Simulation summary

methylated amorphous SiO2 (a model of SiOCH), with 2.8 Si-CH3 and 1.4 OH per nm², reaction O-H* + SiCl4 → O-SiCl3* + HCl, 1.45 nm² cell, gas at 10 Pa / transition-state theory on HSE06-D3(BJ)//r2SCAN+rVV10 (remark: r2SCAN+rVV10 missed its lab check on sticking probabilities; one patch of a glass that a learned potential made; the slab may have a lower form) / log10 of the site-normalized net reaction rate in s⁻¹ at 150 °C, with competing channels neglected -6.1 / log10 of the site-normalized net reaction rate in s⁻¹ at 250 °C, with competing channels neglected -5.0 / log10 of the site-normalized net reaction rate in s⁻¹ at 350 °C, with competing channels neglected -4.3 / log10 of the site-normalized net reaction rate in s⁻¹ at 450 °C, with competing channels neglected -3.7
underdense amorphous InGaZnO4 of density 5.53 g/cm³, O atom (bonded to 1 In, 1 Ga and 2 Zn at 2.00 to 2.15 Å), quenched structure 5, no defects / r2SCAN (remark: such values missed their lab check; a learned potential made the glass) / C_Q(¹⁷O) 2.57 MHz / asymmetry parameter η of the electric field gradient tensor 0.29
adsorbed Al(CH3)2Cl on W(110) / optB88-vdW//rev-vdW-DF2 (remark: the same calculation in rev-vdW-DF2 missed its lab check on binding energies; some starts fell apart, so it may be short-lived) / G_ads (harmonic), 10 Pa, 200 °C -0.67 eV / G_ads (harmonic), 10 Pa, 300 °C -0.39 eV / G_ads (harmonic), 10 Pa, 400 °C -0.12 eV
Co at the Σ19 (331)[1-10] symmetric tilt grain boundary in fcc Cu, substituting for Cu 3.5 Å from the boundary plane, one solute atom per 1.11 nm² / r2SCAN (remark: this method missed its lab check) / energy of the segregated solute minus that of the solute on a substitutional site in bulk Cu 0.01 eV